Calculated properties

r²SCAN+rVV10 run on unsupported 6-cation-layer slab model of the rutile (P42/mnm) TiO₂ (110) surface, 2×1 cell, bare, doped with 1 Zn for Ti and 1 O vacancy per 38 Å² cell, dopants in the second cation layer (remark: this method missed its lab check) finished: Zn segregation energy relative to the central layer of the film, negative for favorable segregation = 0.277 eV per Zn